DFT results

## SrScSb (P4/nmm, tetragonal), (100) face, 9.0 Å thick layer
DFT-r2SCAN results
workfunction: 3.26 eV

## FePd2O6, nanosheet
DFT-PBEsol results
mean density of states in a window of roughly ±0.4 eV centred on EF: 0.386 states/eV per atom
spin polarisation of the electronic states near the Fermi level: -98.68 %
maximum local spin moment: 1.656 Bohr magnetons